[HSE06 at r²SCAN's lattice] hexagonal La2O3 (space group P-3m1, No. 164), Hf_La-Si_La, Q = +2, O site with 4 nearest neighbours, C1 (near-Cs) symmetry: average distance between the defect Si atom and 4 neighboring O atoms = 1.656 Å